orthorhombic NiTmC<sub>2</sub> (space group Amm2) was studied in DFT-r2SCAN, where its electrons per atom (filled shells, Tm 5d) equals 2.0, its band centre from the Fermi level (filled shells, Tm 5d) equals -4.45 eV, its electrons per atom (filled shells, Ni 3d) equals 8.7, its band centre from the Fermi level (filled shells, Ni 3d) equals -3.03 eV, its electrons per atom (filled shells, C 2p) equals 3.3 and its band centre from the Fermi level (filled shells, C 2p) equals -5.81 eV. triclinic CrCa<sub>2</sub>N<sub>3</sub> (space group P-1) was studied in DFT-r2SCAN, where its electrons per atom (filled shells, Cr 3d) equals 4.4, its band centre from the valence band top (filled shells, Cr 3d) equals -3.73 eV, its electrons per atom (filled shells, N 2p) equals 4.3 and its band centre from the valence band top (filled shells, N 2p) equals -3.25 eV. Within DFT-r2SCAN, tetragonal PdRh<sub>3</sub>Ca<sub>2</sub>Ge<sub>4</sub> (space group P-4m2) is found to have an interband ε2 (3 eV) of 6.9 and an interband ε2 (5 eV) of 6.3. monoclinic TiCu<sub>2</sub>F<sub>8</sub> (space group C2/m) was studied in DFT-r2SCAN, where its electron density of states mass equals 13 m_e, its effective density of conduction states at 300 K equals 1.1e+21 per cm³, its distance to the next conduction band of its spin equals 0.00 eV, its hole mass equals 4.2 m_e, its hole density of states mass equals 11 m_e and its effective density of valence states at 300 K equals 9.5e+20 per cm³. Sr4Rh2Zn3 (space group C2/m) was studied in DFT-r2SCAN, where its permittivity at 633 nm (ε1) equals -2.9 and its permittivity at 633 nm (ε2) equals 9.7. hexagonal PbAgLu (space group P-62m) was studied in DFT-r2SCAN, where its shear modulus equals 34.3 GPa, its Young's modulus equals 89.5 GPa, its Poisson ratio equals 0.31, its density equals 11.5 g/cm³, its hydrostatic bulk modulus equals 76.8 GPa and its universal anisotropy index equals 0.20. Within DFT-r2SCAN, rhombohedral RbZn<sub>2</sub>BO<sub>3</sub>Cl<sub>2</sub> (space group R32) is found to have a mean Bader basin volume (Rb) of 29.0 Å³, a mean Bader basin volume (Zn) of 11.4 Å³, a mean Bader basin volume (B) of 1.7 Å³, a mean Bader basin volume (O) of 16.8 Å³ and a mean Bader basin volume (Cl) of 37.3 Å³. Within DFT-r2SCAN, trigonal EuGeRuO<sub>6</sub> (space group P312) is found to have a mean electron mass of 46.00 electron masses. langasite-type BTGS was studied in DFT-r2SCAN, where its elastic constant (C11) equals 153 GPa, its elastic constant (C12) equals 65.3 GPa, its elastic constant (C13) equals 76.0 GPa, its elastic constant (C33) equals 174 GPa, its elastic constant (C44) equals 58.6 GPa and its elastic constant (C14) equals -4.3 GPa. Within DFT-r2SCAN, MgReF6 (space group R-3) is found to have a nearest neighbours (Re–F) of 1.96 Å and a nearest neighbours (Mg–F) of 1.98 Å. orthorhombic K<sub>8</sub>Sb<sub>2</sub>Se (space group Immm) was studied in DFT-r2SCAN, where its r2SCAN gap without the coupling equals 0.98 eV. triclinic Fe<sub>2</sub>V<sub>3</sub>SbP<sub>6</sub>O<sub>24</sub> (space group P1) was studied in r2SCAN+U, where its energy of formation equals -2.3 eV per atom. EuMnNH2 (space group P4/mmm) was studied in DFT-r2SCAN, where its energy of formation equals -0.7 eV per atom. tetragonal AuPt<sub>2</sub>Sc<sub>2</sub> (space group P4/mbm) was studied in DFT-r2SCAN, where its absorption of a small sphere in water (400 to 700 nm) equals 18 μm²/μm³ and its absorption of a small sphere in water (700 to 1350 nm) equals 5.9 μm²/μm³. Sr6N3H2I (space group P-3m1) was studied in DFT-r2SCAN, where its energy of formation equals -0.9 eV per atom. Within r2SCAN+rVV10, (NH4)2MoO4 (space group C2/m) is found to have a mean Bader charge (N) of -1.21 e, a mean Bader charge (H) of 0.51 e, a mean Bader charge (Mo) of 2.68 e and a mean Bader charge (O) of -1.08 e.